We ran r²SCAN on Ge in #12 and found that its mean distance from the Ge site to its 4 nearest neighbours is 2.462 Å.
When Cu2HgGeSTe2Se in #8 is calculated with r²SCAN, the mean distance from the Ge site to its 4 nearest neighbours is 2.483 Å.
We ran r²SCAN on ordered Ge0.125Si0.875 in #8 and found that its mean distance from the Ge site to its 4 nearest neighbours is 2.392 Å.
We ran r²SCAN on GeHfO3 in #11 and found that its mean distance from the Ge site to its 4 nearest neighbours is 2.091 Å.
We ran r²SCAN on Cu2GeO2 in #15 and found that its mean distance from the Ge site to its 4 nearest neighbours is 2.082 Å.